DFT results

r2SCAN predicts that an O atom (bonded to 3 In; 2.92 Å from the defect) at an O vacancy holding one H (charge +1; as H on metal; the missing O was bonded to 4 In; nearest metals In at 2.0 Å, In at 2.5 Å, In at 2.6 Å, In at 3.0 Å and In at 3.7 Å) in In2O3 (amorphous) (remark: not checked against measurements; a learned potential made the glass; without the cell's charged background, about 0.2 eV higher per unit of positive charge; with the core hole its sign may differ) has an O 1s binding energy shift without final-state effects, relative to the O average in the defect-free film of -0.38 eV and an O 1s BE shift (initial state only, same atom, defective minus pristine) of -0.09 eV.

r2SCAN+rVV10//rev-vdW-DF2 predicts that the dissociation of BHN(C(CH3)(NCH3))(CH3)* into Me-amd* and BH* on Ir(111) (Me-amd: N,N'-dimethylacetamidinate) (remark: not checked against measurements) has a reaction energy with each species adsorbed separately of 0.02 eV.

r2SCAN-D4//ωB97X-D3(BJ) gives H⁻ production by DEA to gas-phase FeH2(CO)4 with FeH(CO)4 as the neutral fragment (remark: not checked against measurements) a 0 K thermochemical threshold energy of 2.08 eV.

harmonic transition-state theory on optB88-vdW//rev-vdW-DF2 gives the reaction cyclo[C(CHCH2)CHCHCHCH]* → cyclo[C(CHCH)CHCHCHCH]* + H* on Rh(111) (remark: the same calculation in rev-vdW-DF2 missed its lab check on barriers) a log10(k_1/s⁻¹), forward step, T = 200 °C of 7.6, a log10(k_1/s⁻¹), forward step, T = 300 °C of 8.5, a log10(k_1/s⁻¹), forward step, T = 400 °C of 9.2 and a log10(k_rev/s⁻¹) at 300 °C, per site at unit coverages of 8.3.